DFT results

Q: What does rev-vdW-DF2 give for titanium(IV) oxide (Fd-3m, cubic) (remark: doubtful)?
A: The hole mass (harmonic mean over directions) is 1.306 m_e.
Experimentally, TiO2 (anatase, I41/amd) has a hole mass of 0.8 m_e (298 K).

Q: What does rev-vdW-DF2 give for Ge8SSe7 (Pm)?
A: The hole mass (harmonic mean over directions) is 0.431 m_e.

Q: What does PBEsol give for LaTaO4 (P2/c) (+1% uniaxial strain along [001], other dimensions held)?
A: The hole mass (harmonic mean over directions) is 1.871 m_e, the energy relative to the unstrained cell is 1.124 meV/atom and the uniaxial stress, positive in tension is 2.599 GPa.

Task: estimate the PBEsol result for CrPO5 (P4/n, tetragonal) (remark: doubtful).
Answer: hole mass (harmonic mean over directions) 6.161 m_e

Q: What does PBE give for a 2D slab of strontium bismuth oxide (SrBi2O4) (+1.5% equibiaxial in-plane strain)?
A: The hole mass (harmonic mean over directions) is 2.977 m_e, the energy relative to the unstrained cell is 1.569 meV/atom and the mean in-plane stress, positive in tension is 1.065 N/m.

Task: estimate the PBEsol result for zinc germanium diphosphide (I-42d, tetragonal) (lattice parameters set to CdGeP2 values).
Answer: hole mass (harmonic mean over directions) 0.110 m_e
As measured, unstrained ZnGeP2 (chalcopyrite, I-42d) has a hole mass of 0.5 m_e.

Q: What does TPSS give for orthorhombic ZnSiN2 (Pna21) (+1% biaxial strain in the (001) plane)?
A: The hole mass (harmonic mean over directions) is 1.104 m_e.

Task: estimate the PBEsol result for Al2AsSb (Pmn21) (-4.5% uniaxial strain along [010]) (remark: doubtful).
Answer: hole mass (harmonic mean over directions) 0.302 m_e

Q: What does mBJ give for yttrium indium nitride (YIn2N3) (Immm, orthorhombic)?
A: The hole mass (harmonic mean over directions) is 0.539 m_e.

Q: What does optB88-vdW give for magnesium chromate(VI) (Cmcm, orthorhombic) (under uniaxial strain of -2% in the [001] direction)?
A: The hole mass (harmonic mean over directions) is 2.005 m_e.

Task: estimate the PBE result for a 2D slab of Bi4Sb2S9.
Answer: hole mass (harmonic mean over directions) 1.227 m_e

Q: What does PBEsol+D3(BJ) give for Li2HOI (Pnma) (remark: doubtful)?
A: The hole mass (harmonic mean over directions) is 2.245 m_e.

Task: estimate the PBEsol result for In4ScAlN6 (P3m1).
Answer: hole mass (harmonic mean over directions) 0.327 m_e

Q: What does PBE give for ordered AlP0.875As0.125 (Pmm2, orthorhombic) (under uniaxial strain of +1% in the [010] direction)?
A: The hole mass (harmonic mean over directions) is 0.335 m_e, the energy relative to the unstrained cell is 0.781 meV/atom and the uniaxial stress, positive in tension is 1.199 GPa.

Task: estimate the PBEsol result for Mg2Zn4Se3Te3 (P3m1, trigonal).
Answer: hole mass (harmonic mean over directions) 0.277 m_e

Task: estimate the optB88-vdW result for a 2D slab of ordered InSe0.5S0.5 (+1% equibiaxial in-plane strain).
Answer: hole mass (harmonic mean over directions) 3.490 m_e